Compound	Space group	Case	Method	Surface energy σ [J m⁻²]
Zr4AlPb	P-6m2, no. 187	(11-20)-oriented surface, 7.5 Å thick	SevenNet-0 (machine-learned potential)	1.1
B20 MnSi	P213	(001) surface, 11.2 Å film	PBEsol	2.5
NbNO	I41md, no. 109	(110)-oriented surface, 5.6 Å thick	MACE-MPA-0 (machine-learned potential)	1.1
La2Bi	I4/mmm, no. 139	(100)-oriented surface, 6.9 Å thick	PET-OMAD-S (machine-learned potential)	0.6